First-principles data

r2SCAN+rVV10 gives the reaction Hf(NMe2)4 → C8H23HfN4* + H* (by C-H scission; Hf(NMe2)4 = tetrakis(dimethylamido)hafnium) at a full inhibitor layer of thiophene (bound by thiophene → C4H3S* + ½ H2; 4.7 per nm²) on pristine Cu(111) (1.48 nm² cell) (remark: an unconfirmed saddle; the inhibitors move aside, over an unknown barrier) a d(C–H) of the reacting pair at the TS of 1.72 Å, a d(H–Cu) of the reacting pair at the TS of 1.70 Å and a d(C–Cu) of the reacting pair at the TS of 2.89 Å.

r2SCAN+rVV10 predicts that the reaction HfCp(NMe2)3 → C11H22HfN3* + H* (by C-H scission; HfCp(NMe2)3 = (cyclopentadienyl)tris(dimethylamido)hafnium) at a full inhibitor layer of benzaldehyde (bound by benzaldehyde → C7H5O* + ½ H2; 2.5 per nm²) on pristine Ru(0001) (1.57 nm² cell) has a d(C–H) of the reacting pair at the TS of 1.75 Å, a d(H–Ru) of the reacting pair at the TS of 1.75 Å and a d(C–Ru) of the reacting pair at the TS of 3.40 Å.

r2SCAN+rVV10 predicts that the reaction Mo(PhEt)2 → C16H19Mo* + H* (by C-H scission; Mo(PhEt)2 = bis(ethylbenzene)molybdenum) at a full inhibitor layer of bis(dimethylamino)dimethylsilane (bound by SiMe2(NMe2)2 → SiC4H12N* + C2H6N*; 1.3 per nm²) on pristine W(110) (1.48 nm² cell) (remark: the inhibitors move aside, over an unknown barrier) has a d(C–H) of the reacting pair at the TS of 1.50 Å, a d(H–W) of the reacting pair at the TS of 2.27 Å and a d(C–W) of the reacting pair at the TS of 2.48 Å.